Calculated properties

1. dimerized Si(100)-(2×1) with one terminal Si-Cl bond per dimer atom, etch step (*Si)2(*SiCl)SiCl + MeOH(g) → (*Si)2(*SiCl)Si(OCH3) + HCl(g) (MeOH replacing Cl), lateral cell size: 1.18 nm²: HSE06-D3(BJ)//r2SCAN+rVV10 with a CCSD(T) cluster correction (remark: r2SCAN+rVV10 missed its lab check on barriers) forward barrier from the adsorbed state 0.66 eV, transition-state energy relative to the separated reactants 0.49 eV, E_a,rev (from adsorbed products) 0.37 eV, overall activation energy (maximum energy rise from any state to any later state, desorption included) 0.66 eV
2. α-cristobalite SiO2(101) surface with a single-silanol density of 4.9 nm⁻², reaction O-TaCl4* + SiH4 → O-TaHCl3* + SiH3Cl (ligand swap with a co-reactant; following O-H* + TaCl5 → O-TaCl4* + HCl; the grafted Ta is bonded to one O and one OH of the surface), 1.63 nm² simulation cell: r2SCAN+rVV10 (remark: not checked against measurements) E_a (relative to the adsorbed state) 1.03 eV, transition-state energy relative to the separated reactants 0.76 eV, E_a,rev (from adsorbed products) 0.47 eV, overall activation energy, largest rise from any state to a later one, with desorption included 1.03 eV
3. 2×1-reconstructed Si(001), otherwise Cl-terminated, reaction H* + H* → H2(g) (recombinative desorption) at the two atoms of one dimer (Ge-H and Ge-H), 2.36 nm² simulation cell: ωB97M-V//r2SCAN+rVV10 with a CCSD(T) cluster correction (remark: r2SCAN+rVV10 missed its lab check on barriers) ΔE‡ 2.53 eV, E_a,rev (from adsorbed products) 1.02 eV